ordered TiCrAl3.5Ga2.5 (space group I-42m) by MACE-MPA-0 (machine-learned potential) -> formation enthalpy -0.24 eV per atom
SrZnSb2 (space group I4/mmm), (100)-oriented surface, 4.4 Å thick film by HISS -> calculated minimum direct energy gap 0.998 eV
NaAg2TlSe2 (space group P-3m1) by SCAN (remark: doubtful: the gap is so narrow that the bands may be crossed or inverted) -> calculated electronic band gap 0.11 eV
Al2W5 (space group R-3m) by rMS-RPBEl -> electronic DOS in a window of about ±0.4 eV centered on the Fermi energy 0.713 states/eV per atom
ordered Sn0.5Ge0.5Te, 2D form by PBEsol (remark: doubtful) -> ionization potential (IP) 3.99 eV
Au2SnBi2 (space group P-1), Hg substituting for Au (7-fold site), 1 in 12 by PBEsol -> electronic DOS in a window of about ±0.4 eV centered on the Fermi energy 0.460 states/eV per atom
LaCo4B4 (space group P42/n), Lu substituting for La, 1 in 4 by r2SCAN+SOC -> electronic DOS in a window of about ±0.4 eV centered on the Fermi energy 0.488 states/eV per atom
Cr4Al, (110) surface slab, ~9 Å thick ({310} of the parent cubic lattice), outermost Cr replaced by Mn by LDA (remark: doubtful: the pseudopotential, basis or grid may have caused an error) -> E_vac − E_F 3.63 eV
La5Y3Bi4As2Te2 (space group Cm) by HSE06 -> electronic DOS in a window of about ±0.4 eV centered on the Fermi energy 0.281 states/eV per atom, energy of mixing ΔE_mix (reference states: La4Bi2AsTe and Y4Bi2AsTe, both in space group P2/m) 22.11 meV per atom
Sr2Ga3 (space group Fdd2) by SG4 -> electronic DOS in a window of about ±0.2 eV centered on the Fermi energy 0.577 states/eV per atom
InGeTe3 (space group P21/m), (010)-oriented surface, 10.6 Å thick film by SOGGA (remark: doubtful: it includes the strain energy of another functional's geometry) -> specific surface energy 0.37 J m⁻²
Zr5Pb3 (space group P63/mcm), Hf_Zr defect (8-fold site), x_Hf = 5% by r2SCAN -> lattice parameter along the a axis 8.620 angstrom, length of lattice vector c 5.866 angstrom, ⟨d_NN⟩ (dopant site, 8-fold coordination) 3.005 angstrom, lattice volume change on a per-atom basis -0.198 %
Sr2Ca2FePtO8 (space group Amm2) by r2SCAN -> D_calc 5.770 g/cm3, mean nearest-neighbor separation 2.057 angstrom, lattice parameter along the a axis 5.487 angstrom, unit-cell parameter b 5.480 angstrom, length of lattice vector c 12.14 angstrom, mean bond length at the Sr site for 9-fold coordination 2.652 angstrom
ScMnRh2 (space group Fm-3m), Co_Rh defect, 1 in every 16 substituted by r2SCAN -> lattice parameter along the a axis 6.232 angstrom, ⟨d_NN⟩ (dopant site, 8-fold coordination) 2.665 angstrom, lattice volume change on a per-atom basis -0.606 %
Ti2NbIn (space group P4/mmm), (110)-oriented surface, 4.7 Å thick film by HSE06 -> calculated electronic band gap 0.00 eV
MgCdHg2Te4 (space group P-42m) by LDA -> calculated highest occupied to lowest unoccupied eigenvalue gap 0.106 eV
ZnTiO3 (space group Cmc21) by rigid-ion Morse (force field) (remark: doubtful: it relaxed to a cell whose proportions differ from the given one's by over 8%) -> bulk modulus 180 GPa
YCo2Ga2 (space group I4/mmm), (100)-oriented surface, 4.0 Å thick film by PBEsol+SOC -> electronic DOS in a window of about ±0.2 eV centered on the Fermi energy 1.015 states/eV per atom, largest atomic spin magnetic moment 0.733 Bohr magnetons, largest magnitude of the atomic orbital moment μ_L 0.048 Bohr magnetons
Fe2Co3Ga (space group P2/m) by PBEsol -> electronic DOS in a window of about ±0.4 eV centered on the Fermi energy 0.693 states/eV per atom, spin polarization near E_F -40.18 %, largest atomic spin magnetic moment 2.723 Bohr magnetons
VFeIrRh (space group I-4m2), Va_Ir^× defect, 32-atom supercell by PBEsol (remark: doubtful) -> electronic DOS in a window of about ±0.4 eV centered on the Fermi energy 0.960 states/eV per atom, net spin magnetisation per cell 0.001 Bohr magnetons, largest atomic spin magnetic moment 2.423 Bohr magnetons
Hg2Zn4STe5 (space group Cm), Hg_Zn^× defect (site 4 of 4), 36-atom cell, μ_i = μ_i(pure element) by HSE06 (remark: doubtful: it includes the strain energy of another functional's geometry) -> formation energy E_f 0.87 eV
MoMn2Al, (110) surface slab, ca. 8 Å thick, outermost aluminum exchanged for gallium by r2SCAN (remark: doubtful) -> calculated electronic band gap 0.00 eV
CoGaGe (space group P4/nmm), (100)-oriented surface, 3.9 Å thick film by PBEsol -> electronic DOS in a window of about ±0.2 eV centered on the Fermi energy 1.094 states/eV per atom, spin polarization near E_F -15.19 %
Ti3CN2 (space group P4/nmm), (100)-oriented surface, 9.0 Å thick film by HSE06 -> calculated electronic band gap 0.00 eV